Computed values

Formula, Symmetry, Case, Functional, Result
wolframite-type gallium tantalate, -, +1.2% (001) biaxial strain, DFT-HSE06, lowest optical phonon at the zone centre (negative if imaginary) 114.1 cm⁻¹
B4PBiSb2, "R3m, rhombohedral", -, DFT-PBEsol, volume 16.8 Å³/atom
PtTe2, P-3m1, -0.8% biaxial strain in the (0001) plane, SevenNet-0 (machine-learned potential), lowest optical phonon at the zone centre (negative if imaginary) 75.62 cm⁻¹
MgHg4SeTe4, "Imm2, orthorhombic", -, DFT-PBEsol, energy of formation -0.31 eV/atom